Cs2PaB2O6 [R-3m] by r2SCAN meta-GGA -> m_e* in the ab plane 2.0 m₀, effective mass of electrons along the crystallographic c axis 2.9 m₀